## WC (P-6m2, #187), freestanding 0.71 nm (0001) film, 5 atomic planes, W termination on each side, ordered Cl adsorption on the top surface at 6.8 atoms nm⁻²
PBEsol on rescaled r2SCAN geometries results
DOS(EF) normalised by the number of atoms in the conductor: 0.511 states/(eV atom)

## ZrSi2 (Cmcm, #63), randomly distributed substitutional Cl on Si sites, c = 5.9/100 per lattice site, or 9% relative to Si sites only
DFT (PBEsol) results
g(EF), electronic density of states per atom at the Fermi level: 0.33 states/(eV atom)

## ScAl3 (Pm-3m, #221), randomly distributed substitutional Ti on Sc sites, c = 5.8/100 per lattice site, or 23% relative to Sc sites only
r2SCAN on PBEsol geometries results
g(EF), electronic density of states per atom at the Fermi level: 0.30 states/(eV atom)

## Pt2Si (I4/mmm, #139), free-standing [100] nanowire (d = 0.77 nm), Pt8Si4 per period, 12 atoms in total
PBEsol on rescaled r2SCAN geometries results
g(EF), electronic density of states per atom at the Fermi level: 1.02 states/(eV atom)

## AlRh (Pm-3m, #221), randomly distributed substitutional Ti on Al sites, c = 6.1/100 per lattice site, or 12% relative to Al sites only
LDA on PBEsol geometries results
g(EF), electronic density of states per atom at the Fermi level: 0.40 states/(eV atom)

## Ru24W36N40 as a non-crystalline solid, amorphized by a melt-quench cycle
r2SCAN on PBEsol geometries results
remark: a learned potential made the glass
total DOS per atom at the Fermi energy: 0.45 states/(eV atom)

## AlRu (Pm-3m, #221), randomly distributed substitutional In on Ru sites, c = 11.8/100 per lattice site, or 24% relative to Ru sites only
r2SCAN on PBEsol geometries results
g(EF), electronic density of states per atom at the Fermi level: 0.30 states/(eV atom)

## AlNi (Pm-3m, #221), randomly distributed substitutional S on Al sites, c = 6.1/100 per lattice site, or 12% relative to Al sites only
DFT (PBEsol) results
remark: many defects may have changed form on relaxing; not fully relaxed
g(EF), electronic density of states per atom at the Fermi level: 0.39 states/(eV atom)